rVV10 predicts that trigonal InSiS3 in P-31m has a heat of formation of -0.7 eV per atom. PET-MAD-S 1.6 (machine-learned potential) predicts that rhombohedral ordered Hg0.6Zn0.4Te in R3m has a heat of formation of -0.3 eV per atom. r²SCAN gives monoclinic PbSi3C3Sn in Pm a heat of formation of 0.5 eV per atom. GGA-PBEsol gives V6RhNi in Pm-3 a heat of formation of -0.3 eV per atom. MACE-MPA-0 (machine-learned potential) gives orthorhombic Sr2Nb2O7 in Cmc21 a heat of formation of -3.0 eV per atom. HSE predicts that tetragonal HfPdCu in P4/nmm has a heat of formation of -0.6 eV per atom. GGA-PBEsol gives In2GaAsSb2 in P3m1 a heat of formation of -0.1 eV per atom. LDA predicts that BaSr2Hf3O9 in P4/mmm (remark: doubtful: it includes the strain energy of another functional's geometry) has a heat of formation of -3.7 eV per atom. MACE-MPA-0+D3(BJ) (machine-learned potential) gives monoclinic Cs2PbZn2Se4 in C2/m a heat of formation of -0.9 eV per atom. PBEsol+SOC gives tetragonal MgAg2Sn in P4/mmm a heat of formation of -0.1 eV per atom. LDA predicts that Mg3Zr in P4/mmm has a heat of formation of 0.0 eV per atom. r²SCAN gives orthorhombic Ba2C3 in Pnnm a heat of formation of -0.2 eV per atom.